Calculated properties

When TiGeN<sub>2</sub>O (Cm) is calculated with GGA-PBEsol, the a-axis lattice constant is 5.421 Å, the cell length b is 9.918 Å, the lattice parameter c is 5.330 Å and the β (conventional cell) is 98.84 °.
When an isolated sheet of In<sub>2</sub>TeSe (Cm) (layer count 1) is calculated with rev-vdW-DF2, the E<sub>vac</sub> − E<sub>CBM</sub> is 4.49 eV.
When TaMoN2 (Imm2) is calculated with GGA-PBEsol, the average DOS within approximately ±0.2 eV of the Fermi level is 0.394 states/eV per atom.
As measured, Mo (bcc, Im-3m) has a mean surface energy of 2.2 J/m². When the body-centered cubic Mo (110) surface (8.8 Å thin film) is calculated with MEAM (force field), the surface energy γ is 2.84 J m⁻².
We ran GGA-PBE on the (010) surface of WP2 (Cmc21) (11.2 Å film) and found that its surface energy γ is 1.40 J m⁻².
When the tantalum tungsten molybdenum phosphide Ta₂WMoP₄ (#8) is calculated with LAK, the average DOS within approximately ±0.4 eV of the Fermi level is 0.392 states/eV per atom.
We ran GGA-PBE on the NaFeAs (100) surface (P4/nmm) (3.9 Å thin film) and found that its magnetic moment is 0.78 μB/atom.
When Sn5Ge11 (Pm) is calculated with GFN1-xTB (tight binding), the V/N is 26.8 Å^3/atom.
We ran LDA on In<sub>2</sub>AlGaP<sub>2</sub>As<sub>2</sub> (Fmm2) and found that its isotropic aggregate V<sub>S</sub> is 2.827 km/s and its Debye temperature from elastic constants is 327.3 K.
When CdHgTe<sub>2</sub> (Pmc2<sub>1</sub>) is calculated with r²SCAN+D4, the computed band gap is 0.32 eV.
We ran GGA-PBEsol on an isolated sheet of r-BN (R3m) (5 layers thick) and found that its average electron effective mass is 0.48 m₀.
When an isolated sheet of TiS<sub>2</sub> (P6<sub>3</sub>/mmc) (2 layers thick) is calculated with LDA, the ionization energy is 6.45 eV.
We ran PBE+D3(BJ) on Sb4Se5S (Pmn21) and found that its mean S NN distance is 2.499 Å.
As measured, bulk TiO2 (rutile, P42/mnm) has a smallest direct gap of 3.2 eV. We ran HSEsol on the rutile TiO<sub>2</sub> (100) surface (P4<sub>2</sub>/mnm) (9.2 Å thin film) and found that its computed direct gap E<sub>g</sub>,dir is 3.966 eV.
When an isolated sheet of In<sub>8</sub>Se<sub>4</sub>TeS<sub>3</sub> is calculated with HSE, the ionization energy is 6.46 eV.
When the MnZnPd<sub>2</sub> (110) surface (Pmmm) (6.7 Å thin film) is calculated with PET-OMat-S (machine-learned potential), the surface energy γ is 1.17 J m⁻².